Calculated properties

Formula  Case  Functional  Remark  Result
reaction Ni(CO)* → Ni* + CO* on Si-terminated NiSi2(111) precovered with 15.6 Ni per nm²  cell cross-section 1.15 nm^2  r2SCAN+rVV10//rev-vdW-DF2  the same calculation in rev-vdW-DF2 missed its lab check on clean surfaces' barriers  activation barrier from the adsorbed reactant 0.83 eV; reverse activation barrier from the separately adsorbed products 0.55 eV
4H-SiC  P–N defect pair (P_Si–N_i), minimum-energy configuration at every charge state  HSE06  its two charges lie on unlike sites or axes; not checked against measurements  transition level above valence band (+1/0) 1.46 eV; pressure coefficient of the transition level's height above the valence band (+1/0) -4 meV/GPa; pressure coefficient of the transition level's depth below the conduction band (+1/0) 6 meV/GPa